PBE gives MgO<sub>6</sub>P<sub>2</sub> [I4<sub>1</sub>22] a formation energy of -2.30 eV per atom. r2SCAN gives LaO<sub>4</sub>RbTi [P4/nmm] a formation energy of -3.23 eV per atom. r2SCAN gives Tl2Hg3S4 [C2/c] a formation energy of -0.31 eV per atom. r2SCAN gives CmB<sub>6</sub> [Pm-3m] a formation energy of -0.48 eV per atom. r2SCAN predicts that Ba<sub>7</sub>CaFeY [R-3m] has a formation energy of 0.06 eV per atom. r2SCAN+rVV10 gives AgBi<sub>3</sub>Ca<sub>3</sub>Mn [Cc] a formation energy of -0.71 eV per atom. r2SCAN gives Cs<sub>2</sub>NpO<sub>4</sub> [I4/mmm] a formation energy of -2.70 eV per atom. Measurements on it find a formation enthalpy of -1788.1 kJ/mol (298.15 K). r2SCAN+rVV10 predicts that Cr<sub>5</sub>O<sub>12</sub> [Fmm2] has a formation energy of -1.94 eV per atom. Experimentally, Cr5O12 (Pbcn) has a formation enthalpy of -2935.1 kJ/mol (298 K). PBE predicts that Sn [P6<sub>1</sub>22] has a formation energy of 0.03 eV per atom. In the lab, Sn (gray, Fd-3m) shows a formation enthalpy of -0.5 kcal/mol (298 K). r2SCAN+U+rVV10 predicts that brownmillerite Co<sub>2</sub>O<sub>5</sub>Sr<sub>2</sub> [Pnma] has a formation energy of -2.08 eV per atom. r2SCAN predicts that K<sub>6</sub>Te<sub>4</sub>Ti [Pmn2<sub>1</sub>] has a formation energy of -1.07 eV per atom. r2SCANh gives hematite (Fe<sub>2</sub>O<sub>3</sub>) a formation energy of -1.83 eV per atom. Experiment gives Fe2O3 (R-3c) a formation enthalpy of -825.5 kJ/mol (298 K). r2SCAN gives F<sub>6</sub>NaScSn [C2/c] a formation energy of -3.32 eV per atom. r2SCAN+D4 gives As<sub>2</sub>Cl<sub>4</sub>Te<sub>12</sub> [C2] a formation energy of -0.23 eV per atom. r2SCAN0 predicts that Cs<sub>2</sub>F<sub>4</sub>Mg [I4/mmm] has a formation energy of -3.40 eV per atom. r2SCAN+rVV10 predicts that Be<sub>2</sub>F<sub>5</sub>K [P31m] has a formation energy of -3.44 eV per atom. r2SCAN predicts that Ba<sub>2</sub>F<sub>6</sub>Ni [I4/mmm] has a formation energy of -3.56 eV per atom. r2SCAN gives Lu<sub>3</sub>Ni<sub>6</sub>Si<sub>2</sub> [Im-3m] a formation energy of -0.69 eV per atom. r2SCAN+U predicts that Na2FeO3 [Fdd2] has a formation energy of -1.62 eV per atom. r2SCAN predicts that Li2ThTeO6 [P21] has a formation energy of -2.38 eV per atom. r2SCAN+U predicts that Fe<sub>11</sub>Ni<sub>12</sub>O<sub>32</sub>Ti [R32] has a formation energy of -1.55 eV per atom. HSE06 predicts that Nb<sub>2</sub>O<sub>7</sub>Tl<sub>2</sub> [Imma] has a formation energy of -1.97 eV per atom. r2SCAN+U gives CsMn2F6 [Pmmm] a formation energy of -2.87 eV per atom. r2SCAN+U predicts that CoFeLaO<sub>6</sub>Sr [F-43m] has a formation energy of -2.40 eV per atom.